stannite Cu₂BeSnS₄ by r²SCAN+rVV10 → bulk modulus 86 GPa